Calculated properties

Formula & Space group & Method & Remark & Result \\
\hline
AuCuIn2 & P-3m1 & PET-MAD-S 1.6 (machine-learned potential) & - & G_Hill 12.32 GPa; polycrystalline Young's modulus (Hill) 35.08 GPa; second-order elastic constant C11 82.87 GPa; second-order elastic constant C12 77.77 GPa; second-order elastic constant C13 59.74 GPa; second-order elastic constant C33 135.7 GPa \\
AgLaSb₂ & P4/nmm, No. 129 & DFT-PBE & doubtful & density of states N(E) averaged over approximately EF ± 0.2 eV 0.271 states/eV per atom \\